First-principles data

reactant complex of the gas-phase reaction Ru(C2H5)Cp(CO)2 + Si(OH)3(Si(OH)3) → Ru(Si(OH)3)(C2H5)(CO)2 + Si(OH)3(cyclo[CHCHCHCHCH]), singlet; second reactant: a molecular model of an oxygen vacancy, which is an Si-Si bond; surface modeled: silica by PBE0-D3(BJ)//ωB97X-D3(BJ) (remark: not checked against measurements) → ΔH_298 with respect to the isolated reactants -34.3 kJ/mol
zinc-blende cadmium telluride [F-43m, no. 216], Ga_Cd by r²SCAN+rVV10 with HSE06 band edges (remark: a further charge may be stable; this method missed its lab check) → max. stable charge state q 1 e, minimum stable charge q_min 0.00 e
MFM capacitor at V = 0 (film: Pca21 Hf0.5Zr0.5O2 (001), both electrodes: TiN (111) with Ti termination), 8 cation planes thick, ordered alloy, at +1% biaxial strain, rock-salt TiN strained to fit the film, abrupt single-domain model, polarization counted from cubic fluorite by PBEsol on r²SCAN+rVV10 geometries (remark: not checked against measurements) → electric field across the film thickness (negative when opposing the polarisation) -0.3 MV/cm
HfZrO4 (HZO) [Pc, no. 7], V_Hf, net magnetization 1 μB (q = -3), 0 μB (q = -4) by HISS (remark: one charge is never the lowest (negative U)) → mass-weighted atomic displacement between the relaxed -3 and -4 charge states 3.43 amu^½ Å, max. atomic displacement, -3/-4 0.30 Å
AlCl3 adsorbed on Al-terminated Al3Ta(110) precovered with 8.6 F per nm², periodic surface cell of 1.4 square nanometres by rev-vdW-DF2 (remark: a rough estimate, and no saddle; the path's top lies elsewhere) → energy required to push the molecule through the adsorbed layer, relative to the gas 0.15 eV
amorphous indium gallium zinc oxide with an atomic ratio of In:Ga:Zn = 1:4:1, O atom (bonded to 1 In and 2 Ga; 2.75 Å from the defect) at an O vacancy holding one H (charge -1; as H on metal; the missing O was bonded to 1 In, 1 Ga and 1 Zn; nearest metals Ga at 1.7 Å, In at 2.0 Å, Zn at 2.2 Å, Ga at 3.2 Å and Ga at 3.7 Å) by DFT (r2SCAN) (remark: not checked against measurements; a learned potential made the glass; metals trap two of the electrons, and in HSE06 such forms are almost never as stable as charge +1; without the cell's charged background, about 0.2 eV higher per unit of positive charge; with the core hole its sign may differ) → initial-state O 1s core-level binding energy shift relative to the O average in the defect-free film 0.61 eV, initial-state O 1s core-level binding energy shift relative to the same atom in the defect-free structure 0.43 eV
a-HfSiO4, reaction Hf-O + CH3OH → Hf-OCH3 + H-O of one molecule with one Hf-O bond, r(Hf–O) = 2 Å, θ(Hf–O–Si) = 164°, one bond selected for low ETS, attacked Hf CN = 6 (O), leaving O CN = 1 (Si) + 1 (Hf) by PBE0-D3(BJ) on r²SCAN+rVV10 geometries (remark: a learned potential made the glass) → theoretical HOMO–LUMO gap at Γ of the initial molecule-free cell 6.72 eV, theoretical Eg (supercell, Γ, pre-reaction complex) 6.79 eV, theoretical electronic gap of the cell at k = 0 in the transition state (TS) 6.83 eV, theoretical band gap Eg of the simulation cell (Γ point, product) 6.80 eV
interstitial H near the interface of pseudomorphic Si on Si0.75Ge0.25(001), 2.7 Å into Si0.75Ge0.25 from interface 1, Si coordination 2 (charge +1) and 1 (charge -1) by DFT (r2SCAN) (remark: one site in one model; the same calculation in HSE06 missed its lab check) → spacing of the (q/q−1) and (q+1/q) charge transition levels, U_eff = ε(q/q−1) − ε(q+1/q), at q = 0 -0.12 eV
bare (110) facet of InP, band of the antisymmetric Hf-Cl stretch of Cl bonded to Hf and In (one mode per cell) at the reacting site after the step HfCl4 → HfCl3* + Cl*, slab model with a cell area of 1.5 nm² by rev-vdW-DF2 (remark: not checked against measurements; the product may have lower forms) → IIR per cell (E ⊥ surface) 0.9 km/mol
α-aluminum oxide, Y_Al–N_O center, charge +1, atom: Y with 9 O at 2.08 to 3.07 Å and 1 N at 2.19 Å, part of the defect by DFT (r2SCAN) → ground-state q_Bader(Y) 2.16 e
ScAl [Pm-3m, no. 221], In solute, chemical-potential range limited by precipitation of the pure elements or by vacancies forming spontaneously, without other compounds as competing phases by DFT (r2SCAN) (remark: this method missed its lab check; this route is in doubt) → equilibrium activation energy Q for diffusion via Sc vacancies in the Sc-rich limit, measured from its lowest-energy site 4.81 eV, activation energy for Al-vacancy-mediated diffusion at equilibrium under Sc-rich conditions, referenced to the most stable site 3.12 eV, activation energy for Sc-vacancy-mediated diffusion at equilibrium under Al-rich conditions, referenced to the most stable site 1.85 eV, equilibrium activation energy Q for diffusion via Al vacancies in the Al-rich limit, measured from its lowest-energy site 4.11 eV
MFM capacitor at V = 0 (film: Pca21 Hf0.5Zr0.5O2 (001), both electrodes: IrO2 (100) with O termination), 8 cation planes thick, ordered alloy, rutile IrO2 strained to fit the film, abrupt single-domain model, polarization counted from cubic fluorite, with 1/2 O added and 1/2 H added for each outermost cation at its top interface, polarized away from the top interface, at the interface that the polarization points toward by r²SCAN+rVV10 (remark: not checked against measurements; the film reconstructed here) → interface distance d from the film's terminal cations to the electrode's first atomic layer 1.56 Å, electrode rumpling (first atomic layer) 0.51 Å, area-normalized Bader charge of the adjacent half-electrode -2.08 e/nm², average net Bader charge of the outermost O in the film -1.14 e, height of the film's outermost O atom relative to its last cation plane 1.26 Å